DFT results

reaction [Cu(H2O)6]²⁺ + C3H10N2 ⇌ [Cu(C3H10N2)(H2O)3]²⁺ + 3 H2O in aqueous solution, ligand, in any protonation state: 1,3-diaminopropane | LC-ωPBE-D3(BJ)/SMD//B3LYP-D4 with no outer waters (remark: the same calculation in ωB97M-V/SMD missed its lab check; the method's mean absolute error on like measurements is 8.8 log units; a structure keeps a stray imaginary mode) | log10 of the binding constant at 25 °C: 22.7
the aqueous equilibrium [Co(H2O)6]³⁺ + NO3⁻ ⇌ [Co(NO3)(H2O)5]²⁺ + H2O, ligand, in any protonation state: nitrate | DLPNO-CCSD(T)/CBS//B3LYP-D4 plus ωB97M-V/SMD solvation with no outer waters (remark: the same calculation in ωB97M-V/SMD missed its lab check; the method's mean absolute error on like measurements is 9.5 log units) | log10 of the binding constant at 25 °C: 7.8